SiO₂(101) surface in the α-cristobalite phase with a silanol number of 4.9 OH/nm² (single silanols), etch step (*O)SiF3 + HBr(g) → *OH + SiBrF3(g) (HBr breaking the last Si-O back bond; once the site has reacted with 2 HF), simulation cell of 1.63 nm² | r2SCAN+rVV10 | length of the new O-H bond in the product: 0.97 Å